According to MACE-MPA-0 (machine-learned potential), barium nickel lithium silicide (Ba₂NiLi₃Si₂) [P3m1] has an elastic constant C44 of 8.34 GPa and a Poisson's ratio νH in the Hill approximation of 0.305.
At the SevenNet-l3i5 (machine-learned potential) level, BaZrAs2 [P63/mmc] shows an elastic constant C44 of 37.64 GPa, a Poisson's ratio νH in the Hill approximation of 0.311, a polycrystalline longitudinal sound velocity of 4.287 km/s, an isotropic aggregate VS of 2.246 km/s and a Debye characteristic temperature from elastic data of 248.2 K.
At the PET-MAD-S 1.6 (machine-learned potential) level, PbAl2S4 [I422] shows an elastic constant C44 of 25.25 GPa, a Poisson's ratio νH in the Hill approximation of 0.265, a polycrystalline longitudinal sound velocity of 4.363 km/s, an isotropic aggregate VS of 2.467 km/s and a Debye characteristic temperature from elastic data of 286.3 K.
As measured, NaCl (Fm-3m) has a longitudinal speed of sound of 4.53 km/s (298 K). As measured, NaCl (halite, Fm-3m) has a transverse speed of sound of 2.59 km/s (isotropic polycrystalline average). As measured, NaCl (phase not stated) has a Debye temperature of 275 K (100 to 300 K, calorimetric, chosen to fit specific heat at 100-300 K). As measured, NaCl (rock salt, Fm-3m) has a Poisson's ratio of 0.25. At the MACE-MPA-0 (machine-learned potential) level, common salt [R3m] shows an elastic constant C44 of 4.52 GPa, a Poisson's ratio νH in the Hill approximation of 0.387, a polycrystalline longitudinal sound velocity of 3.972 km/s, an isotropic aggregate VS of 1.705 km/s and a Debye characteristic temperature from elastic data of 182.6 K.